Simulation summary

TlCa₅Si₂ (I4/mcm)
functional: r²SCAN
volume: 28.8 Å³/atom

Ti₂Li₃O₅ (C2/m)
functional: r²SCAN
magnetic moment: 0.00 μB/atom

Rb2Pb3O7 (P31m)
functional: r²SCAN+rVV10
volume: 17.7 Å³/atom

Sr2Cu3O4Cl2 (I4/mmm)
functional: r²SCAN
spin polarisation of a current along its best direction: 0.0 %
largest altermagnetic splitting: 0.00 eV
mean altermagnetic splitting: 0.000 eV